DFT results

rutile TiO2 (P42/mnm), Tc on Ti's site, charge +2, spin 1/2, about C2 symmetry by DFT-HSE06 => total oxygen spin population 0.15 electrons, total technetium spin population 0.80 electrons, total titanium spin population 0.05 electrons
monoclinic zirconia (P2$_{1}$/c), complex formed by a strontium dopant on a zirconium site and a silicon dopant on a zirconium site (SrZr–SiZr), defect charge -1, electron spin 1/2, point symmetry ~C1 by r2SCAN on HSE06 geometries (remark: this charge is never the stable one) => total oxygen spin population 1.02 electrons, total silicon spin population 0.00 electrons, total strontium spin population 0.01 electrons, total zirconium spin population -0.02 electrons